DFT results

intermetallic MnBi in No. 194 by PBEsol → DOS within ~0.2 eV of EF 0.493 states/eV per atom, Fermi-surface average of vF 5.479 10⁵ m/s, degree of spin polarisation around EF 5.56 %, largest on-site spin moment 3.267 Bohr magnetons [experiment: ordered moment 3.95 μB (NiAs type, for Mn, neutron diffraction)]
CaSrAl7Ge (calcium strontium aluminum germanide) in No. 99 by rSCAN (remark: doubtful) → DOS within ~0.2 eV of EF 0.301 states/eV per atom